crystal  symmetry  system  method  remark  result
zircon (ZrSiO4)  -  defect pair of F replacing O and P replacing Si, charge 0, atom: P with 3 O at 1.57 to 1.59 Å and 1 Si at 2.34 Å, part of the defect  PBEsol ΔSCF on r²SCAN geometries  such values missed their lab check, which had only other elements  P 2p core-level binding energy shift relative to substitutional P on the Si site in charge state +1 -2.21 eV
molybdenite (MoS2)  No. 194  defect pair of P replacing S and Re replacing Mo, 2H polytype, at the measured lattice, charge 0, atom: P with 1 Re at 2.42 Å, 2 Mo at 2.44 Å and 2 S at 3.13 Å, part of the defect  r²SCAN ΔSCF  such values missed their lab check, which had only other elements  P 2p core-level binding energy shift relative to substitutional P on the S site in charge state -1 0.69 eV; initial-state contribution to the P 2p core-level shift relative to substitutional P on the S site in charge state -1 0.65 eV; final-state component of the P 2p CLS (vs. P_S with q = -1) 0.04 eV
3C-GaP  -  defect pair of Mg replacing Ga and O replacing P, charge -2, atom: P with 3 Ga at 2.32 to 2.34 Å and 1 Mg at 2.58 Å, 2.6 Å from the defect  r²SCAN ΔSCF  such values missed their lab check, which had only other elements; one k-point can split like atoms by about 0.3 eV  EB(P 2p) − EB(P 2p, perfect crystal) -1.07 eV; P 2p BE shift due to initial-state effects, relative to the perfect lattice -1.12 eV; screening contribution to the P 2p binding-energy shift with respect to the pristine crystal 0.05 eV
zinc blende InP  -  defect pair of Se replacing P and an In vacancy, charge -2, atom: P with 3 In at 2.52 to 2.53 Å, 2.2 Å from the defect  HSE06 ΔSCF on r²SCAN geometries  such values missed their lab check, which had only other elements; one k-point can split like atoms by about 0.3 eV  EB(P 2p) − EB(P 2p, perfect crystal) -1.06 eV
hafnon (HfSiO4)  -  defect pair of F replacing O and P replacing Si, charge 0, atom: P with 3 O at 1.57 to 1.59 Å and 1 Si at 2.33 Å, part of the defect  HSE06 ΔSCF on r²SCAN geometries  such values missed their lab check, which had only other elements  P 2p core-level binding energy shift relative to substitutional P on the Si site in charge state +1 -2.49 eV